the Ru<sub>3</sub>PtAl<sub>4</sub>(11-20) surface [R-3m, rhombohedral] (10.5 Å slab) was studied in rVV10 (remark: doubtful: it includes the strain energy of another functional's geometry), where its surface energy γ equals 2.30 J/m^2.
Rh<sub>3</sub>Cu<sub>7</sub> [C2/m, monoclinic] was studied in PET-OMat-S (machine-learned potential), where its lowest q = 0 optical phonon frequency ν<sub>opt</sub> (minus sign if imaginary) equals 72.30 cm⁻¹.